Simulation summary

We ran HSE06 on r2SCAN geometries on As_Ga substitutional defect at a 30° Shockley partial with Ga core in GaP (F-43m) (Burgers vector 1/6⟨112⟩, line along ⟨110⟩, glide plane (111), core structure: glide set, with its core atoms paired along the line, one defect per 15.4 Å of line) (remark: not checked against measurements; includes the potential of a charged line, which depends on the cell) and found that its core-site defect level (+2/+1) above bulk Ev is 1.24 eV and its core-site defect level (+1/0) above bulk Ev is 1.46 eV.
We ran r2SCAN on interstitial Cu at the Ga core of the perfect 60° dislocation in GaAs (F-43m) (Burgers vector 1/2⟨110⟩, line along ⟨110⟩, glide plane (111), core structure: glide set, with a 5/7 ring and a single period, one defect per 16.0 Å of line) (remark: not checked against measurements; includes the potential of a charged line, which depends on the cell) and found that its core-site defect level (+1/0) above bulk Ev is 0.31 eV and its core-site defect level (0/-1) above bulk Ev is 0.39 eV.
When Ta substituting for Si at the vacancy-type Frank partial dislocation in Si (Fd-3m) (Burgers vector 1/3⟨111⟩, line along ⟨110⟩, fault plane (111), core structure: 5/7 ring, with every atom fourfold, one defect per 15.4 Å of line) is calculated with r2SCAN (remark: not checked against measurements), the core-site defect level (+1/0) above bulk Ev is 0.24 eV, the charge transition level ε(+1/0) in the bulk, relative to the VBM is 0.15 eV and the charge transition level ε(0/-1) in the bulk, relative to the VBM is 0.51 eV.
When Ta substituting for Si at the C core of the Lomer edge dislocation in SiC (F-43m) (Burgers vector 1/2⟨110⟩, line along ⟨110⟩, glide plane (001), core structure: 5/7 ring, one defect per 12.3 Å of line) is calculated with r2SCAN (remark: not checked against measurements; the crystal between the cell's cores is strongly sheared), the core-site defect level (+1/0) above bulk Ev is 1.54 eV.